Simulation summary

According to MS0, BaSrCa₂Te₈ [P422] has an E_mix (ref. BaCaTe₄ and SrCaTe₄, both P4/nbm) of 1.886 meV per atom.